| crystal | system | theory | remark | gain of s electrons in the atom's sphere (relative to the same atom without the defect) |
|---|---|---|---|---|
| amorphous InGaZnO4 (cooled at 270 K/ps) | In atom (with a share of the trapped electrons; neighbours O at 2.09, 2.27, 2.28 and 2.39 Å; nearest metal Zn at 2.77 Å; 1.59 Å from the defect) at an O vacancy (charge 0; the missing O was bonded to 1 In, 1 Ga and 2 Zn; nearest metals In at 1.6 Å, Zn at 1.8 Å, Ga at 2.3 Å, Zn at 2.8 Å and Ga at 3.4 Å) | r²SCAN | a learned potential made the glass | 0.17 |